Formula  Symmetry  Case  Functional  Remark  Maximum zone-center phonon frequency (no LO-TO splitting) [cm^-1]
SrV10O15  Cmce, no. 64  uniaxially strained by +2% along [010]  MACE-MPA-0 (machine-learned potential)  without LO-TO splitting  532
Sr2Ti2SnO8  C2/m, no. 12  -  GGA-PBEsol  without LO-TO splitting  665
LaCoGa6  P4/mmm  -  HSE  without LO-TO splitting  262
NaTlHg2Sb2  P-3m1, no. 164  -  vdW-DF2  without LO-TO splitting  101